Crystal	Symmetry	Method	Result
LiTiTe<sub>2</sub>	P-3m1, No. 164	r2SCAN	interband imaginary permittivity ε″ at 0.5 eV 45; interband imaginary permittivity ε″ at 0.75 eV 13; interband imaginary permittivity ε″ at 1 eV 3.0; interband imaginary permittivity ε″ at 1.25 eV 1.3; interband imaginary permittivity ε″ at 1.5 eV 3.0; interband imaginary permittivity ε″ at 2 eV 6.5
NbPd<sub>6</sub>Cu<sub>5</sub>	Cmmm, No. 65	r2SCAN	interband imaginary permittivity ε″ at 3 eV 14; interband imaginary permittivity ε″ at 5 eV 5.9
Ca<sub>5</sub>MgGa<sub>4</sub>	P4/mmm, No. 123	r2SCAN	interband imaginary permittivity ε″ at 3 eV 7.2; interband imaginary permittivity ε″ at 5 eV 3.9
LaNiZnN	P4/nmm	r2SCAN	interband imaginary permittivity ε″ at 3 eV 6.5; interband imaginary permittivity ε″ at 5 eV 5.4
La5NiZn4	P4/mmm	r2SCAN	interband imaginary permittivity ε″ at 3 eV 8.9; interband imaginary permittivity ε″ at 5 eV 6.7
SrScMgPt2	I-4m2	r2SCAN	interband imaginary permittivity ε″ at 0.5 eV 42; interband imaginary permittivity ε″ at 0.75 eV 31; interband imaginary permittivity ε″ at 1 eV 24; interband imaginary permittivity ε″ at 1.25 eV 19; interband imaginary permittivity ε″ at 1.5 eV 17; interband imaginary permittivity ε″ at 2 eV 12
VRh<sub>2</sub>Zn	Fm-3m, No. 225	r2SCAN	interband imaginary permittivity ε″ at 3 eV 29; interband imaginary permittivity ε″ at 5 eV 8.0
Ir4PtAl5	P4/mmm	r2SCAN	interband imaginary permittivity ε″ at 0.5 eV 37; interband imaginary permittivity ε″ at 0.75 eV 41; interband imaginary permittivity ε″ at 1 eV 49; interband imaginary permittivity ε″ at 1.25 eV 25; interband imaginary permittivity ε″ at 1.5 eV 18; interband imaginary permittivity ε″ at 2 eV 11
YCoIrB<sub>2</sub>	I-4m2, No. 119	r2SCAN	interband imaginary permittivity ε″ at 0.5 eV 22; interband imaginary permittivity ε″ at 0.75 eV 19; interband imaginary permittivity ε″ at 1 eV 24; interband imaginary permittivity ε″ at 1.25 eV 19; interband imaginary permittivity ε″ at 1.5 eV 14; interband imaginary permittivity ε″ at 2 eV 13
Mg<sub>8</sub>AgZn<sub>2</sub>	Immm, No. 71	r2SCAN	interband imaginary permittivity ε″ at 0.5 eV 103; interband imaginary permittivity ε″ at 0.75 eV 45; interband imaginary permittivity ε″ at 1 eV 28; interband imaginary permittivity ε″ at 1.25 eV 42; interband imaginary permittivity ε″ at 1.5 eV 51; interband imaginary permittivity ε″ at 2 eV 25
CaSnGe	Cmcm, No. 63	r2SCAN	interband imaginary permittivity ε″ at 3 eV 11; interband imaginary permittivity ε″ at 5 eV 5.9
Y6Pt5Ag	Immm	r2SCAN	interband imaginary permittivity ε″ at 3 eV 5.3; interband imaginary permittivity ε″ at 5 eV 13
V<sub>2</sub>MoAu	P4/nmm, No. 129	r2SCAN	interband imaginary permittivity ε″ at 3 eV 20; interband imaginary permittivity ε″ at 5 eV 11
La<sub>2</sub>Pd<sub>3</sub>AuSn<sub>4</sub>	P-4m2, No. 115	r2SCAN	interband imaginary permittivity ε″ at 0.5 eV 41; interband imaginary permittivity ε″ at 0.75 eV 32; interband imaginary permittivity ε″ at 1 eV 21; interband imaginary permittivity ε″ at 1.25 eV 17; interband imaginary permittivity ε″ at 1.5 eV 16; interband imaginary permittivity ε″ at 2 eV 15
Sc<sub>2</sub>AgSe	Cmcm, No. 63	r2SCAN	interband imaginary permittivity ε″ at 0.5 eV 71; interband imaginary permittivity ε″ at 0.75 eV 41; interband imaginary permittivity ε″ at 1 eV 23; interband imaginary permittivity ε″ at 1.25 eV 19; interband imaginary permittivity ε″ at 1.5 eV 14; interband imaginary permittivity ε″ at 2 eV 7.6
Ti6Ni16Si7	Fm-3m	r2SCAN	interband imaginary permittivity ε″ at 3 eV 16; interband imaginary permittivity ε″ at 5 eV 7.5
ZrRu<sub>3</sub>Ga<sub>2</sub>	P-3m1, No. 164	r2SCAN	interband imaginary permittivity ε″ at 0.5 eV 52; interband imaginary permittivity ε″ at 0.75 eV 28; interband imaginary permittivity ε″ at 1 eV 17; interband imaginary permittivity ε″ at 1.25 eV 17; interband imaginary permittivity ε″ at 1.5 eV 16; interband imaginary permittivity ε″ at 2 eV 17
Mg<sub>4</sub>NiGa	C2/c, No. 15	r2SCAN	interband imaginary permittivity ε″ at 0.5 eV 114; interband imaginary permittivity ε″ at 0.75 eV 82; interband imaginary permittivity ε″ at 1 eV 60; interband imaginary permittivity ε″ at 1.25 eV 40; interband imaginary permittivity ε″ at 1.5 eV 29; interband imaginary permittivity ε″ at 2 eV 21
Ca<sub>2</sub>Ir<sub>2</sub>GeSi	P4mm, No. 99	r2SCAN	interband imaginary permittivity ε″ at 0.5 eV 10; interband imaginary permittivity ε″ at 0.75 eV 3.1; interband imaginary permittivity ε″ at 1 eV 7.1; interband imaginary permittivity ε″ at 1.25 eV 18; interband imaginary permittivity ε″ at 1.5 eV 21; interband imaginary permittivity ε″ at 2 eV 15
Sc<sub>2</sub>Rh<sub>3</sub>In	P-3m1, No. 164	r2SCAN	interband imaginary permittivity ε″ at 0.5 eV 78; interband imaginary permittivity ε″ at 0.75 eV 74; interband imaginary permittivity ε″ at 1 eV 49; interband imaginary permittivity ε″ at 1.25 eV 35; interband imaginary permittivity ε″ at 1.5 eV 21; interband imaginary permittivity ε″ at 2 eV 13
FeRhPdCu	F-43m, No. 216	r2SCAN	interband imaginary permittivity ε″ at 0.5 eV 32; interband imaginary permittivity ε″ at 0.75 eV 33; interband imaginary permittivity ε″ at 1 eV 38; interband imaginary permittivity ε″ at 1.25 eV 39; interband imaginary permittivity ε″ at 1.5 eV 34; interband imaginary permittivity ε″ at 2 eV 39
ZrTiNi2	R-3m	r2SCAN	interband imaginary permittivity ε″ at 3 eV 15; interband imaginary permittivity ε″ at 5 eV 9.3
Pt<sub>12</sub>In<sub>3</sub>Sb	P4/mmm, No. 123	r2SCAN	interband imaginary permittivity ε″ at 0.5 eV 23; interband imaginary permittivity ε″ at 0.75 eV 26; interband imaginary permittivity ε″ at 1 eV 33; interband imaginary permittivity ε″ at 1.25 eV 40; interband imaginary permittivity ε″ at 1.5 eV 43; interband imaginary permittivity ε″ at 2 eV 38
LaMgRh<sub>4</sub>	F-43m, No. 216	r2SCAN	interband imaginary permittivity ε″ at 3 eV 11; interband imaginary permittivity ε″ at 5 eV 9.3
ScMgCuGa	F-43m, No. 216	r2SCAN	interband imaginary permittivity ε″ at 0.5 eV 15; interband imaginary permittivity ε″ at 0.75 eV 18; interband imaginary permittivity ε″ at 1 eV 31; interband imaginary permittivity ε″ at 1.25 eV 32; interband imaginary permittivity ε″ at 1.5 eV 18; interband imaginary permittivity ε″ at 2 eV 11
SrAu<sub>2</sub>Zn<sub>5</sub>	Immm, No. 71	r2SCAN	interband imaginary permittivity ε″ at 0.5 eV 76; interband imaginary permittivity ε″ at 0.75 eV 52; interband imaginary permittivity ε″ at 1 eV 42; interband imaginary permittivity ε″ at 1.25 eV 30; interband imaginary permittivity ε″ at 1.5 eV 24; interband imaginary permittivity ε″ at 2 eV 18
Sc<sub>2</sub>ZrAl<sub>6</sub>	P6/mmm, No. 191	r2SCAN	interband imaginary permittivity ε″ at 0.5 eV 32; interband imaginary permittivity ε″ at 0.75 eV 33; interband imaginary permittivity ε″ at 1 eV 28; interband imaginary permittivity ε″ at 1.25 eV 25; interband imaginary permittivity ε″ at 1.5 eV 22; interband imaginary permittivity ε″ at 2 eV 17
VNiAl<sub>2</sub>	P4/mmm, No. 123	r2SCAN	interband imaginary permittivity ε″ at 3 eV 15; interband imaginary permittivity ε″ at 5 eV 9.2
BaMgSi	P4/nmm, No. 129	r2SCAN	interband imaginary permittivity ε″ at 0.5 eV 8.7; interband imaginary permittivity ε″ at 0.75 eV 4.4; interband imaginary permittivity ε″ at 1 eV 4.2; interband imaginary permittivity ε″ at 1.25 eV 4.3; interband imaginary permittivity ε″ at 1.5 eV 5.8; interband imaginary permittivity ε″ at 2 eV 20
Ta<sub>4</sub>BAs	P4/mcc, No. 124	r2SCAN	interband imaginary permittivity ε″ at 3 eV 17; interband imaginary permittivity ε″ at 5 eV 13
Rh<sub>4</sub>PdPt<sub>2</sub>	R-3m, No. 166	r2SCAN	interband imaginary permittivity ε″ at 0.5 eV 212; interband imaginary permittivity ε″ at 0.75 eV 98; interband imaginary permittivity ε″ at 1 eV 62; interband imaginary permittivity ε″ at 1.25 eV 47; interband imaginary permittivity ε″ at 1.5 eV 37; interband imaginary permittivity ε″ at 2 eV 23
CaGa<sub>2</sub>Sb<sub>2</sub>	R-3m, No. 166	r2SCAN+rVV10	interband imaginary permittivity ε″ at 3 eV 19; interband imaginary permittivity ε″ at 5 eV 9.1